[r2SCAN + SOC] CdMg2Se4Zn (space group I-42m), holes in the valence band: maximum PF/τ at 300 K = 8.7 ×10¹⁰ W/(m K² s), maximum PF/τ at 600 K = 29 ×10¹⁰ W/(m K² s), maximum PF/τ at 900 K = 50 ×10¹⁰ W/(m K² s)
[r²SCAN] Tl2Mg(SeO4)2·6H2O (space group P21/c): rms vibrational amplitude of thallium along a single axis at T = 298 K = 0.188 Å, rms vibrational amplitude of magnesium along a single axis at T = 298 K = 0.132 Å, rms vibrational amplitude of hydrogen along a single axis at T = 298 K = 0.195 Å, rms vibrational amplitude of selenium along a single axis at T = 298 K = 0.140 Å, rms vibrational amplitude of oxygen along a single axis at T = 298 K = 0.178 Å
[r²SCAN] HfO6SnTi (space group P4_2nm), for T = 300 K: frequency at 50% cumulative lattice thermal conductivity for 100 nm grains = 97 cm-1, frequency at 90% cumulative lattice thermal conductivity for 100 nm grains = 253 cm-1
[r²SCAN] O19Sc2Zr8 (space group P-4m2): frequency of the most intense Raman mode = 308 cm-1, percentage share of the strongest Raman line in the spectrum's area = 15, scattering efficiency of the strongest Raman-active phonon = 83 ×10⁻⁹ per cm per sr, total Raman scattering efficiency S = 560 ×10⁻⁹ per cm per sr, average ion-clamped dielectric constant = 5.01
[r2SCAN+rVV10] Sr2CaP4 (space group Fdd2) (remark: without LO-TO splitting): highest optical phonon frequency at Γ = 407 cm-1
[r²SCAN] Ag2Fe2O5Se2Sr3 (space group I4/mmm): average vibrational frequency of the silver atoms = 87 cm-1, average vibrational frequency of the strontium atoms = 126 cm-1, average vibrational frequency of the iron atoms = 243 cm-1, average vibrational frequency of the oxygen atoms = 356 cm-1, average vibrational frequency of the selenium atoms = 132 cm-1
[r²SCAN] GaHo3S6 (space group Cmc2_1), for T = 600 K: lattice contribution to the thermal conductivity along a within one grain of size 100 nm = 1.3 W m⁻¹ K⁻¹, lattice thermal conductivity along the b axis within a single 100 nm grain = 1.1 W m⁻¹ K⁻¹, phonon thermal conductivity in the c direction inside one 100 nm grain = 1.4 W m⁻¹ K⁻¹
[r²SCAN] AuI4KO12 (space group P1), for T = 300 K: lattice thermal conductivity (kL) = 0.78 W m⁻¹ K⁻¹, monoisotopic lattice thermal conductivity = 0.79 W m⁻¹ K⁻¹, lattice thermal conductivity including grain-boundary scattering (100 nm grains) = 0.70 W m⁻¹ K⁻¹, lattice thermal diffusivity = 0.40 mm²/s, isochoric heat capacity Cv = 1.95 MJ/(m³ K), mode-heat-capacity-weighted average anharmonic linewidth as a percentage of frequency = 4.3
[r²SCAN] In2MgY3 (space group Cmmm): resistivity ρ at 300 K = 33.0 uOhm cm
[r²SCAN] BaO8Se2Zn (space group R-3), for T = 600 K: lattice contribution to the thermal conductivity along a within one grain of size 100 nm = 1.2 W m⁻¹ K⁻¹, lattice thermal conductivity along the b axis within a single 100 nm grain = 1.2 W m⁻¹ K⁻¹, phonon thermal conductivity in the c direction inside one 100 nm grain = 0.89 W m⁻¹ K⁻¹
[r²SCAN] AsRuTe (space group P2_1/c), for T = 600 K: upper cut-off frequency enclosing 50% of the integrated spectral thermal conductivity κ(ω) = 74 cm-1, upper cut-off frequency enclosing 90% of the integrated spectral thermal conductivity κ(ω) = 164 cm-1
[r2SCAN+rVV10] RbSe2Tb (space group R-3m): average vibrational frequency of the rubidium atoms = 83 cm-1, average vibrational frequency of the terbium atoms = 103 cm-1, average vibrational frequency of the selenium atoms = 133 cm-1